Calculated properties

boundary diffusion of P in hcp Ru along the (11-24)[1-100] symmetric tilt boundary | DFT-PBEsol (remark: the same calculation in r2SCAN missed its lab check) | substitutional P energy relative to the most stable P site there 0.32 eV | energy of the P_Ru–V_Ru pair relative to the most stable P state there 1.70 eV | relative energy of the P interstitial or interstitialcy, referenced to the most stable P state there 0.00 eV
phosphorus diffusion along the Σ11 (113)[1-10] symmetric tilt grain boundary in face-centered cubic iridium | DFT-PBEsol (remark: the same calculation in r2SCAN missed its lab check) | substitutional P energy relative to the most stable P site there 0.00 eV | energy of the P_Ir–V_Ir pair relative to the most stable P state there 0.81 eV | relative energy of the P interstitial or interstitialcy, referenced to the most stable P state there 0.73 eV